Computed values

We ran r2SCAN+rVV10 on AlN(0001), with NH2 on three in four of the top Al atoms and NH3 on the rest, after replacing 1.0 NH2 per nm² by Br (1.00 nm² cell) (remark: the polar slab has an unscreened field) and found that its mean Bader charge before the modification (surface Al bonded to 1 Br of the added atoms) is 2.50 e, its mean Bader charge after the modification (surface Al bonded to 1 Br of the added atoms) is 2.47 e, its mean length of the intact back bonds to N before the modification (surface Al bonded to 1 Br of the added atoms) is 1.898 Å and its mean length of the intact back bonds to N after the modification (surface Al bonded to 1 Br of the added atoms) is 1.870 Å. We ran a collision-limit estimate on CCSD(T)//PBE0-D3(BJ) with Lindemann falloff on the gas-phase reaction Ir(MeCp)(chd) → Ir(cyclo[CH2CHCHCHCHCH])(MeCp) + H (chd: 1,3-cyclohexadiene) (remark: not checked against measurements) and found that its log10 of an upper bound on the rate constant in s⁻¹ (300 °C, in 100 Pa of N2) is -17.2. We ran transition-state theory on r2SCAN+rVV10 on the reaction N-[C3H7Cl2Si]* + MoCl5 → N-MoCl4* + [C3H7Cl2Si]Cl at a full inhibitor layer of trichloro(propyl)silane (bound by Si(nPr)Cl3 + H* → SiC3H7Cl2* + HCl; 2.6 per nm²), less one molecule per cell, on NH₂/NH-terminated amorphous Si₃N₄ (4.3 NH₂/nm², 4.3 NH/nm²) (lateral cell area 1.16 nm², under 10 Pa of gas) (remark: not checked against measurements; from a constrained structure, not a true saddle; its edge-sharing tetrahedra may be unusually reactive; one patch of a glass that a learned potential made; the separated products may be too high; the slab has a lower form; with estimated vibrations) and found that its log10 of the net rate per site in s⁻¹, ignoring competing reactions (250 °C) is -20.0, its log10 of the net rate per site in s⁻¹, ignoring competing reactions (400 °C) is -16.0 and its log10 of the net rate per site in s⁻¹, ignoring competing reactions (550 °C) is -13.4. When the etch step (*Si)(*SiF)SiF2 + HF(g) → (*Si)SiF3 + *SiHF (HF breaking the Si-Si chain bond; once the site has reacted with 1 F2) on F-terminated Si(110) (one F per surface Si atom) (1.25 nm² supercell) is calculated with RPBE//r2SCAN+rVV10 (remark: r2SCAN+rVV10 missed its lab check on barriers), the activation barrier (from the adsorbed state) is 1.63 eV, the transition-state energy (relative to the separated reactants) is 1.67 eV, the reverse barrier is 1.92 eV and the overall barrier (largest rise from any state to a later one) is 1.67 eV. When P42/nmc-phase ZrO₂ whose cation sites are 6.25% Sm and whose O sites are 1.56% vacant, the vacancies compensating the dopant (relaxed lattice parameters and positions (zero stress), one Zr₃₀Sm₂O₆₃ SQS, no configurational averaging) is calculated with HSE06 on r2SCAN+rVV10 geometries (remark: the same calculation in r2SCAN+rVV10 missed its lab check), the energy relative to the polar Pca21 phase is 4.5 meV per formula unit. When a free-standing (001) film of 2 cation layers cut from monoclinic (P21/c) Hf0.5Zr0.5O2 (Hf and Zr in alternate planes, with 2 × (O replaced by 2 F) on each face per 27 Å² cell) is calculated with r2SCAN+rVV10 (remark: not checked against measurements), the mean bond length of F bound to 1 cation (at the face with the lower vacuum level) is 1.89 Å, the mean Bader charge of F bound to 1 cation (at the face with the lower vacuum level) is -0.65 e, the mean bond length of F bound to 2 cations (at the face with the lower vacuum level) is 2.10 Å, the mean Bader charge of F bound to 2 cations (at the face with the lower vacuum level) is -0.74 e, the mean bond length of O bound to 3 cations (at the face with the lower vacuum level) is 2.10 Å and the mean Bader charge of O bound to 3 cations (at the face with the lower vacuum level) is -1.30 e. When a C atom (in C2H3O2; bonded to 2 O and C) of reacted acetic acid (split into C2H3O2 (on Si) and H (on O)) on SiO₂ (amorphous, dried, strained and exposed Si, free OH: 1.4/nm²) (adsorption density 0.69 nm⁻²) is calculated with HSE06 ΔSCF on r2SCAN+rVV10 geometries (remark: its lab check passed, but had no case like this; one small patch, and a learned potential made the glass; the surface is metastable, as it has a lower form; other products may be lower; less sure, as electrons probably drifted into a level that the hole pulls down), the core-level C 1s binding energy (from the vacuum level of the adsorbate-free surface, calibrated to one measured line) is 295.45 eV. We ran r2SCAN on Mo at an Ti site in a-Ti₄₂Si₈N₅₀ (site average) (remark: not checked against measurements; a learned potential made the glass; other atoms move most in some hops; sites were chosen for an easy hop of the host's atom) and found that its activation energy of the vacancy hop relative to Ti's own (barrier difference less binding) is 0.46 eV. When a Br atom (bonded to Al of the surface) of reacted HBr (split into Br (on Al) and H (on O)) on clean (0001)-oriented α-Al₂O₃ surface (adsorption density 0.73 nm⁻²) is calculated with HSE06 ΔSCF on r2SCAN+rVV10 geometries (remark: not checked against measurements; other products may be lower), the core-level Br 3d5/2 binding-energy shift (relative to Br bonded to H in gaseous HBr) is -3.45 eV. We ran B2GP-PLYP-D3(BJ)//ωB97X-D3(BJ) on the polar dissociation of an isolated RhOI₂ molecule to RhOI⁺ and I⁻ by electron impact (remark: not checked against measurements; a ground state's spin is unsure) and found that its thermochemical threshold energy at 0 K is 8.54 eV. When Si on Ti's site in TiSi2 in Fddd (with a the shortest axis and c the longest) is calculated with r2SCAN + dilute-defect thermodynamics with r2SCAN vibrations (remark: not checked against measurements), the log10 of the equilibrium concentration per lattice site at 400 °C (stoichiometric crystal) is -20.6, the log10 of the equilibrium concentration per lattice site at 400 °C (0.2 at.% excess Si) is -2.7 and the log10 of the equilibrium concentration per lattice site at 400 °C (0.2 at.% excess Ti) is -34.3. We ran transition-state theory on RPBE//r2SCAN+rVV10 on the etch step *RuO2F + *F → RuO2F2(g) (the Ru is an adatom, and takes F from the terrace) on Ru(0001) with 1.0×10¹⁴ F/cm² on its terrace (surface unit cell of 1.01 nm²) (remark: not checked against measurements; a higher saddle may lie on the way; the products lie above the transition state) and found that its log10 of the rate constant of crossing the barrier in s⁻¹ (25 °C) is 9.1, its log10 of the rate constant of crossing the barrier in s⁻¹ (250 °C) is 10.8 and its log10 of the rate constant of crossing the barrier in s⁻¹ (600 °C) is 11.7. We ran PBEsol on w-GaN with mutually compensating cation and nitrogen vacancies (4.17% and 4.17% of the respective sublattices) (variable-cell relaxation to zero stress, Ga₄₆N₄₆ supercell, single-domain state) (remark: not checked against measurements) and found that its piezoelectric constant d33 is 2.9 pm/V, its piezoelectric constant d31 is -2.3 pm/V, its piezoelectric constant d15 is -3.9 pm/V and its piezoelectric constant d33,f of a clamped film (along c) is 1.68 pm/V. We ran r2SCAN on an O atom (bonded to 3 In and 1 Zn at 2.06 to 2.20 Å) in amorphous InGaZnO4 (defect-free, quenched sample 3) (remark: such values missed their lab check; a learned potential made the glass) and found that its quadrupole coupling C_Q of ¹⁷O is 1.97 MHz and its field-gradient asymmetry η is 0.08. When the reaction CCCCC* → CCC* + C2* on Rh(211) is calculated with harmonic transition-state theory on rev-vdW-DF2 (remark: this method missed its lab check on barriers), the log10 of the forward rate constant in s⁻¹ (200 °C) is 3.9, the log10 of the forward rate constant in s⁻¹ (300 °C) is 5.6, the log10 of the forward rate constant in s⁻¹ (400 °C) is 6.8 and the log10 of the backward rate constant in s⁻¹ (300 °C, per site at unit coverages) is -1.7. We ran PBEsol at r2SCAN's lattice on the (Cu_Zn–Hᵢ) defect complex in zinc monoxide (charge 0, Cs symmetry, local vibrational mode: the 3rd highest of 4, a bend or wag of H across its bond to O) and found that its harmonic wavenumber is 762 cm-1. We ran r2SCAN-D4//ωB97X-D3(BJ) on gaseous Mo(NtBu)(NMe2)⁺ (triplet, cation of: (tert-butylimido)(dimethylamido)molybdenum) (remark: the singlet is spin-contaminated, so the true gap may differ much; a ground state's spin is unsure) and found that its electronic energy of the singlet relative to the triplet is 0.28 eV. We ran ωB97X-D3(BJ) on the gas-phase protolysis Mo(CH2CHCH2)Cp(CO)2 + CH3OH → Mo(CH3O)Cp(CO)2 + CH3CHCH2 and found that its Mo-O distance (new bond in the first product) is 1.90 Å, its Mo-O Mayer bond order (new bond in the first product) is 0.97, its Hirshfeld charge on the Mo in the first product is 0.46 e, its H-C distance (new bond in the second product) is 1.10 Å and its H-C Mayer bond order (new bond in the second product) is 0.96. We ran binary-encounter-Bethe (BEB) theory on Hartree-Fock orbitals with an ωB97M-V threshold on gaseous SiEt2Cl2 (name: dichlorodiethylsilane) (remark: not checked against measurements) and found that its total electron-impact ionization cross section at 100 eV is 18.9 Å², its total electron-impact ionization cross section at 200 eV is 14.8 Å², its total electron-impact ionization cross section at 500 eV is 8.54 Å² and its total electron-impact ionization cross section at 1000 eV is 5.14 Å². When cubic platinum dibismuthide (structure optimized with r2SCAN) is calculated with r2SCAN+SOC + Boltzmann transport with a constant relaxation time (remark: the same calculation in r2SCAN missed its lab check on Hall coefficients for a constant mean free path; without dispersion, so weakly bound layers or chains may lie too far apart; the mean Hall coefficient's sign depends on the scattering that is assumed), the ordinary weak-field Hall coefficient at 295 K (negative if electron-like) is 25.9 ×10⁻¹⁰ m³/C. We ran r2SCAN with HSE06 band edges on interstitial Ti in ceria (CeO2) in Fm-3m (remark: a lower state may be missing; such peaks were too low in GaN) and found that its emission peak if radiative (hole capture at charge +2) is 1.40 eV. We ran ωB97X-D3(BJ) on gas-phase HCl activation by Ir(CH₂CHCH₂)(CO)₂ through oxidative addition to yield IrH(CH₂CHCH₂)Cl(CO)₂ (remark: the path may end in a higher isomer of the product) and found that its Cl-H distance (broken bond, in the product) is 4.04 Å, its Cl-H Mayer bond order (broken bond, in the product) is 0.10, its Ir-Cl distance (new bond in the product) is 2.45 Å, its Ir-Cl Mayer bond order (new bond in the product) is 0.60, its Ir-H distance (new bond in the product) is 1.59 Å and its Ir-H Mayer bond order (new bond in the product) is 0.81. We ran r2SCAN on a Si dangling bond (backed by two Si and one Ge) with added F near the interface of HfO2/SiO2 on Si0.5Ge0.5(001) strained to Si (d = 0.6 Å into Si₀.₅Ge₀.₅, measured from interface 1 (SiO₂ on the upper (001) face of Si₀.₅Ge₀.₅)) (remark: one site in one model; the site was built around H, so may be tight; a lower structure may be missing; not checked against measurements) and found that its passivation reaction energy (negative if exothermic) exchanging atoms with F2 molecules (Fermi level at mid-gap of Si0.5Ge0.5) is -4.82 eV and its passivation reaction energy (negative if exothermic) from HF, releasing 1/2 H2 (Fermi level at mid-gap of Si0.5Ge0.5) is -2.00 eV. When a Cu_Al center in zinc-blende aluminum monophosphide (1E20 defects/cc, defect charge -2, free-carrier scattering off) is calculated with HSE06 (partly with r2SCAN force constants) + T-matrix and Boltzmann transport (remark: the same calculation in r2SCAN missed its lab check on dopants that give free carriers), the mean phonon-defect scattering rate from the mass change alone (1 THz) is 0.068 ns⁻¹, the mean phonon-defect scattering rate from the mass change alone (1.5 THz) is 0.43 ns⁻¹, the mean phonon-defect scattering rate from the mass change alone (2 THz) is 1.9 ns⁻¹, the mean phonon-defect scattering rate from the mass change alone (3 THz) is 37 ns⁻¹, the mean phonon-defect scattering rate from the mass change alone (4 THz) is 59 ns⁻¹ and the mean phonon-defect scattering rate from the mass change alone (6 THz) is 32 ns⁻¹.